the MnCoP(1 0 0) surface (Pnma) (terminated by Mn over Co) was studied in r²SCAN, where its surface energy equals 2.0 J/m2.
The Mg_{In} defect in InAl2Sb3 (Cc) (Δμ at the growth limit of lowest defect ΔHf) was studied in r2SCAN+rVV10 with HSE06 band edges, where its formation energy with Fermi level in mid gap equals 0.08 eV.
Within HSE, the columbite-type magnesium metavanadate(1 1 0) surface (Pbcn) (terminated by O over O and V, from the bulk band edges) is found to have an electron affinity of 5.8 eV.
Within r²SCAN, the Zr2Cr3Mn(0 0 1) surface (C2/m) (terminated by a half-occupied layer of Mn over Zr) is found to have a moment within spheres of topmost atoms (Mn) of 3.96 μB and a moment within spheres of topmost atoms (Cr) of 2.87 μB.
Within r²SCAN, the La2CuAuAl6(1 1 2) surface (P4mm) (terminated by CuAu over La2Al4) is found to have a work function of 3.8 eV.
The V_{Mg} defect in MgAl2S4 (magnesium thioaluminate) (Pnma) was studied in r2SCAN with HSE06 band edges (remark: further charges may be stable), where its transition level above valence band (+4/+2) equals 0.34 eV, its transition level below conduction band (+4/+2) equals 3.72 eV, its transition level above valence band (+2/0) equals 1.01 eV, its transition level below conduction band (+2/0) equals 3.05 eV, its transition level above valence band (-1/-2) equals 1.51 eV and its transition level below conduction band (-1/-2) equals 2.55 eV.
Within HSE, the Ca_{Ga}-C_{O} associate in beta-gallium sesquioxide is found to have a net spin moment (charge 0) of 1 μB and a net spin moment (charge -2) of 1 μB.
A self-trapped hole in YSbSe3 (P21/m) was studied in r2SCAN+rVV10 (remark: no self-trapped carrier was found), where its trapping energy equals 0.00 eV.